Simulation summary

We ran transition-state theory on HSE06-D3(BJ)//r2SCAN+rVV10 (no better than guessing on published processes) on the initial uptake of MoO2Cl2 after the inhibitor (dimethylamino)trimethylsilane (100 Pa; a full layer wherever it stays) on model W native-oxide surface (amorphous WO₃, 4.1 OH sites/nm²) with respect to amorphous HfO₂ (6.7 OH sites/nm²) (precursor supplied at 10 Pa) (remark: r2SCAN+rVV10 missed its lab check on sticking probabilities; first steps on ideal surfaces, not a film's selectivity; one patch of a glass that a learned potential made; this approach missed its lab check on selectivity; uptake on oxidised W is rough) and found that its log10 of the uptake rate ratio, surface-oxidized W versus HfO₂, 250 °C is -14.9.